Calculated properties

Within r²SCAN, CaGdNi2Zn (Imm2) is found to have a mean Bader charge (Ca) of 1.27 e, a mean Bader charge (Gd) of 1.28 e, a mean Bader charge (Ni) of -1.02 e and a mean Bader charge (Zn) of -0.51 e.

Rb2YbCdAs2 (P-4m2, tetragonal) was studied in r²SCAN+rVV10, where its mean electron effective mass equals 0.60 m_e.

Within r²SCAN+U, Y2NiAlO6 (P21/c) is found to have an elastic constant (C11) of 312 GPa, an elastic constant (C12) of 138 GPa, an elastic constant (C13) of 144 GPa, an elastic constant (C22) of 264 GPa, an elastic constant (C23) of 119 GPa and an elastic constant (C33) of 334 GPa.

Within r²SCAN, Ba2BiIr3O12 (C2/m, monoclinic) is found to have a nearest neighbours (Ir–O) of 1.89 Å, a nearest neighbours (Bi–O) of 2.19 Å and a nearest neighbours (Ba–O) of 2.72 Å.

Within r²SCAN+U+rVV10, MgNiI4 (P2/m, monoclinic) is found to have a hole density of states mass of 1.4 m_e, an effective density of valence states at 300 K of 4.2e+19 per cm³ and a distance to the next valence band of its spin of 0.04 eV.

MnFeSiO4 (Pnma) was studied in r²SCAN+U, where its electrons per atom (filled shells, Mn 3d) equals 5.2, its band centre from the valence band top (filled shells, Mn 3d) equals -2.94 eV, its electrons per atom (filled shells, Fe 3d) equals 6.2, its band centre from the valence band top (filled shells, Fe 3d) equals -3.33 eV, its electrons per atom (filled shells, Si 3p) equals 0.9 and its band centre from the valence band top (filled shells, Si 3p) equals -6.12 eV.

Cu2Mn(PO4)2 (P1) was studied in r²SCAN+U, where its energy above hull equals 7 meV/atom and its density equals 4.18 g/cm³.

W2MoAl4Ge2 (C2, monoclinic) was studied in r²SCAN, where its interband ε2 (3 eV) equals 14 and its interband ε2 (5 eV) equals 19.

Within r²SCAN, YPt3P (P4mm, tetragonal) is found to have a states at the Fermi level of 0.40 per eV per atom.

Within r²SCAN+rVV10, RaCe2Te3 (P-3m1, trigonal) is found to have a sizes of spin moments (with spin-orbit coupling, Ce) of 1.13 μB and a net spin moment (with spin-orbit coupling) of 2.45 μB per formula unit.

Within r²SCAN+rVV10, C2H5Cl3O (Pca2_1, orthorhombic) is found to have an electrons per atom (filled shells, Cl 3p) of 5.1 and a band centre from the valence band top (filled shells, Cl 3p) of -2.24 eV.

Within r²SCAN, Sc5CoPd2 (Pbam) is found to have a largest spin moment within a sphere of 1.25 μB, a mean spin splitting in the top 1 eV of filled states of 0.039 eV, a mean spin splitting in the bottom 1 eV of empty states of 0.024 eV, a largest spin polarisation of a current of 22 % and a best other order less best altermagnet of -0.9 meV per magnetic atom.